## IrSeBr (C2/m)
r2SCAN+rVV10 results
magnetization M: 0.00 μB/atom

## Pd8As (Cmmm)
DFT-PBE results
magnetization M: 0.00 μB/atom

## LiMn6Ge4Si2 (P6/mmm)
DFT-r2SCAN results
magnetization M: 1.08 μB/atom

## YNbN2I2 (P2/c)
r2SCAN+D4 results
magnetization M: 0.00 μB/atom

## LaFeB (P4/nmm)
r2SCAN+rVV10 results
magnetization M: 0.00 μB/atom

## LiNi3F12 (P1)
r2SCAN+U results
remark: the magnetic order is undecided
magnetization M: 0.06 μB/atom

## monoclinic GaTe
r2SCAN+D4 results
magnetization M: 0.00 μB/atom

## Rb5AuSn4 (Cc)
DFT-r2SCAN results
magnetization M: 0.00 μB/atom

## CsRb2KS4 (P31m)
r2SCAN+rVV10 results
magnetization M: 0.00 μB/atom

## KNiRuO4 (P-1)
r2SCAN+U results
remark: the magnetic order is undecided
magnetization M: 0.14 μB/atom

## ScCuAuZn (P4/nmm)
DFT-r2SCAN results
magnetization M: 0.00 μB/atom

## BeSn(BO3)2 (R-3)
DFT-r2SCAN results
magnetization M: 0.00 μB/atom

## CaIBr (F-43m)
r2SCAN+rVV10 results
magnetization M: 0.00 μB/atom

## Mn2FeOF5 (P-42_1m)
r2SCAN+U results
magnetization M: 0.00 μB/atom

## Rb2AgCuCl6 (Fm-3m)
r2SCAN+rVV10 results
magnetization M: 0.00 μB/atom

## AuSi2P3 (Cc)
DFT-r2SCAN results
magnetization M: 0.00 μB/atom

## SrCa4La2Hg (P4/mmm)
DFT-r2SCAN results
magnetization M: 0.32 μB/atom

## BaReO3Cl3 (Pc)
r2SCAN+rVV10 results
magnetization M: 0.00 μB/atom

## Ni3Bi2S2 (C2/c)
DFT-r2SCAN results
magnetization M: 0.00 μB/atom

## Li3PdH7 (R3m)
DFT-r2SCAN results
magnetization M: 0.00 μB/atom

## pyrite-type RuS2 (Pa-3)
DFT-PBE results
magnetization M: 0.00 μB/atom

## GdLuO3 (R-3)
DFT-PBE results
magnetization M: 0.00 μB/atom

## VNBr2 (C2/m)
HSE06+D3 results
magnetization M: 0.00 μB/atom

## PrRu2Si2 (I4/mmm)
DFT-PBE results
remark: 4f moments left out
magnetization M: 0.00 μB/atom
experiment: saturation moment per atom 0.538 μB (bulk magnetization)

## Na2PdSb2 (Cmcm)
r2SCAN+rVV10 results
magnetization M: 0.00 μB/atom

## BaGdAuTe3 (Cmcm)
DFT-PBE results
magnetization M: 0.00 μB/atom

## K2BeSiO4 (I-4)
DFT-r2SCAN results
magnetization M: 0.00 μB/atom

## NiV5N4 (P-6m2)
DFT-PBE results
magnetization M: 0.09 μB/atom

## Lu3Pd2PtP3 (Amm2)
DFT-r2SCAN results
magnetization M: 0.00 μB/atom

## NaScSe2 (P-3m1)
DFT-r2SCAN results
magnetization M: 0.00 μB/atom

## Y2MgB4O10 (P2_1/c)
DFT-r2SCAN results
magnetization M: 0.00 μB/atom

## ScPt2In (I4/mmm)
DFT-r2SCAN results
magnetization M: 0.00 μB/atom